With r²SCAN, we obtain for Ba8Pd5Au (I-4) an average volume of barium atoms by Bader partitioning of 30.2 Å³, an average volume of palladium atoms by Bader partitioning of 39.3 Å³ and an average volume of gold atoms by Bader partitioning of 41.3 Å³.